orthorhombic Ni₂AuSn (Amm2); PBEsol; formation energy from the elements: -0.08 eV atom⁻¹